Computed values

| formula | space group | functional | magnetic moment [μB/atom] |
|---|---|---|---|
| Rb2HgBr4 | P21 | r2SCAN+rVV10 | 0.0 |
| LiNbO3-type O3PbZn | - | r²SCAN | 0.0 |